non-crystalline In-Ga oxide of metal composition In:Ga = 2:1, in the absence of defects by HSE06 ΔSCF on r²SCAN geometries (remark: such values missed their lab check; a learned potential made the glass) → change in the mean binding-energy difference O 1s less Ga 2p (relative to crystalline β-Ga2O3, mean over 8 quenched samples) -0.42 eV, change in the mean binding-energy difference O 1s less Ga 2p (relative to crystalline β-Ga2O3, lowest of 8 quenched samples) -0.49 eV, change in the mean binding-energy difference O 1s less Ga 2p (relative to crystalline β-Ga2O3, highest of 8 quenched samples) -0.34 eV, scatter (1σ) of the change in the mean binding-energy difference O 1s less Ga 2p (over 8 quenched samples) 0.05 eV, change in the mean binding-energy difference O 1s less In 3d (relative to crystalline In2O3, mean over 8 quenched samples) -0.03 eV, change in the mean binding-energy difference O 1s less In 3d (relative to crystalline In2O3, lowest of 8 quenched samples) -0.13 eV